Crystal  Space group  Case  Theory  Mean change in bond length after relaxation, relative to the as-cut structure [%]  Maximum transverse internuclear separation d_max in the wire [Å]
Co  Fm-3m  free-standing 0.59 nm diameter [100] nanowire, 9 atoms per repeat  DFT (PBEsol)  -2.9  4.6